## diamond cubic Si [Fd-3m], interstitial Cd, charge +1, spin 1/2, about Td symmetry, nucleus: Si with 4 Si at 2.35 to 2.46 Å and 1 Cd at 2.80 Å, 2.8 Å from the atom with the most spin, mean of 6 alike
HSE06 results
remark: this charge is never the stable one; probably depends on the cell's size
N↑ − N↓ in the atom's Voronoi cell: 0.013 electrons
atomic s spin population ρs (PAW sphere): 0.002 electrons
PAW-sphere p spin population of the atom: -0.001 electrons
d contribution to the site's PAW-sphere spin magnetisation: 0.002 electrons